Within r²SCAN+rVV10, a C atom (in a molecule with no bond to the surface; bonded to H, N and 2 C; one of 2 alike) of intact adsorbed SiH3(NiPr2) on amorphous SiO2 with 4.1 OH per nm² (coverage 0.69 per nm²) (remark: one small patch, and a learned potential made the glass; the surface is metastable, as it has a lower form; at best metastable, as a reacted form is lower) is found to have a d(C–H) of 1.09 Å, a d(C–N) of 1.50 Å, a d_min(C–C) of 1.52 Å, a length of the longest carbon–carbon bond of 1.53 Å and a z − z(top heavy atom of the adsorbate-free surface) of 0.8 Å. A C atom (bonded to 3 H and C; one of 2 alike) of intact adsorbed AlMe2(OiPr) on Ru(0001) slab with an ordered (2×2) overlayer of O adatoms in threefold hcp positions (¼ monolayer) (adsorption density 0.99 nm⁻²) was studied in r²SCAN+rVV10, where its d(C–H) equals 1.09 Å, its carbon–carbon bond length equals 1.52 Å and its z − z(top heavy atom of the adsorbate-free surface) equals 2.7 Å.